Simulation summary

Formula & System & Functional & Remark & Free-surface segregation energy, ΔE$_{seg}$^FS, relative to substitutional solute in bulk Mo, for the lowest-energy site on either fracture surface (negative = segregation favored) [eV] \\
\hline
Hf at the Σ19 (116)[1$\bar{1}$0] symmetric tilt grain boundary in bcc Mo & one solute atom per 0.61 nm² & r²SCAN & not checked against measurements & -0.82 \\